Computed values

amorphous In-Ga-Zn oxide (In:Ga:Zn = 1:1:4), Zn atom (bonded to 4 O; 3.26 Å from the defect) at interstitial H (charge -1; as a hydroxyl; nearest metals Zn at 2.2 Å, Zn at 2.7 Å, In at 2.7 Å, Zn at 2.7 Å and Zn at 2.8 Å) by HSE06 on r2SCAN geometries (remark: such values missed their lab check; a learned potential made the glass; it may ionize in a larger cell; metals trap two of the electrons, and in HSE06 such forms are almost never as stable as charge +1) → nuclear quadrupole coupling constant C_Q of ⁶⁷Zn -11.2 MHz
melt-quenched amorphous InGaZnO4 (quench rate 3 K/ps), O atom (bonded to 1 In, 1 Ga and 1 Zn at 1.85 to 2.22 Å), defect-free quenched configuration #5 by r2SCAN (remark: such values missed their lab check; a learned potential made the glass) → nuclear quadrupole coupling constant C_Q of ¹⁷O 3.71 MHz, ηQ 0.40
oxidative addition RhCl(PF3)2(g) + Si2H6(g) → Rh(SiH3)2Cl(PF3)2(g) by ωB97X-D3(BJ) (remark: the bond is only partly broken in the product) → Si–Si distance of the broken bond in the product 2.82 Å, Mayer BO of the ruptured Si-Si bond at the product geometry 0.20, product Rh-Si bond length (bond formed by the reaction) 2.32 Å, MBO(Rh–Si) for the new bond in the product 0.91, Hirshfeld (stockholder) charge of rhodium in the product 0.06 e
cleavage of iodine from surface-bound SiF3I, with SiF3 and I both staying adsorbed, on Mo3Si(110) terminated by silicon by rev-vdW-DF2 (remark: not checked against measurements) → ΔE_rxn (species adsorbed separately) -1.11 eV